Calculated properties

dissociation of adsorbed H₂ into 2 adsorbed H atoms on Rh(111) at a F precoverage of 11.9 nm⁻², surface cell area 1.01 nm² by harmonic transition-state theory on rev-vdW-DF2 (remark: this method missed its lab check on clean surfaces' barriers; the saddle has no imaginary mode on a rigid slab; the saddle is mainly another motion than the bond's breaking) → log10(k_f/s⁻¹) at 200 °C 5.8, log10(k_f/s⁻¹) at 300 °C 7.0, log10(k_f/s⁻¹) at 400 °C 7.8, log10 of the reverse rate constant in s⁻¹ at 300 °C, per site at unit coverages 12.9, log10 of the reactive sticking probability at 300 °C, assuming no blocking by the layer -5.4
reaction Ru(tmm)(CO)3* → Ru(CH2C(CH)CH2)(CO)3* + H* on Al-terminated RuAl(100) precovered with 1.9 tmm per nm², 1.61 nm² cell, tmm: trimethylenemethane by harmonic transition-state theory on r2SCAN+rVV10//rev-vdW-DF2 (remark: the same calculation in rev-vdW-DF2 missed its lab check on clean surfaces' barriers; may be too fast, as any rise to the separated fragments isn't counted) → log10(k_f/s⁻¹) at 200 °C 1.2, log10(k_f/s⁻¹) at 300 °C 3.4
the reaction Ir(C2H4)2(acac)* → Ir(C2H4)2* + acac* on Ir(111) precovered with 5.6 NH per nm², 1.61 nm² cell, acac: acetylacetonate by harmonic transition-state theory on r2SCAN+rVV10//rev-vdW-DF2 (remark: the same calculation in rev-vdW-DF2 missed its lab check on clean surfaces' barriers; the layer has a lower arrangement that the search missed; the search may have missed a lower arrangement of the layer; may be too fast, as any rise to the separated fragments isn't counted) → log10(k_f/s⁻¹) at 200 °C 8.0, log10(k_f/s⁻¹) at 300 °C 8.9, log10(k_f/s⁻¹) at 400 °C 9.6, log10 of the reactive sticking probability at 300 °C, assuming no blocking by the layer 0.0
reaction Ru(acac)2(CO)2* → Ru(acac)2(CO)* + CO* on Ru(10-15) precovered with 1.2 acac per nm², 1.69 nm² cell, acac: acetylacetonate by harmonic transition-state theory on r2SCAN+rVV10//rev-vdW-DF2 (remark: the same calculation in rev-vdW-DF2 missed its lab check on clean surfaces' barriers; may be too fast, as any rise to the separated fragments isn't counted) → log10(k_f/s⁻¹) at 200 °C 6.7, log10(k_f/s⁻¹) at 300 °C 7.9, log10(k_f/s⁻¹) at 400 °C 8.8
reaction Ni(EtCp)2* → Ni(EtCp)* + (EtCp)* on Al/Ni-terminated NiAl(110) precovered with 7.3 CH3 per nm², surface cell area 1.64 nm² by harmonic transition-state theory on optB88-vdW//rev-vdW-DF2 (remark: the same calculation in rev-vdW-DF2 missed its lab check on clean surfaces' barriers; the barrier may be too high, as the path starts above the reactants' lowest state; a lower path, on which other bonds change too, may exist; may be too fast, as any rise to the separated fragments isn't counted) → log10(k_f/s⁻¹) at 200 °C -15.1, log10(k_f/s⁻¹) at 300 °C -10.3, log10(k_f/s⁻¹) at 400 °C -7.0, log10 of the reactive sticking probability at 300 °C, assuming no blocking by the layer -21.2
reaction Mo(CH2CHCH2)Cp(CO)2* → Mo(CH2CHCH2)Cp(CO)* + CO* on Mo(321) precovered with 1.8 (Cp) per nm², surface cell area 1.67 nm² by harmonic transition-state theory on r2SCAN+rVV10//rev-vdW-DF2 (remark: the same calculation in rev-vdW-DF2 missed its lab check on clean surfaces' barriers; an adsorbate's ring lies on the surface, and has nearly left its metal; it may split as it lands; may be too fast, as any rise to the separated fragments isn't counted) → log10(k_f/s⁻¹) at 200 °C 8.2, log10(k_f/s⁻¹) at 300 °C 9.1, log10(k_f/s⁻¹) at 400 °C 9.8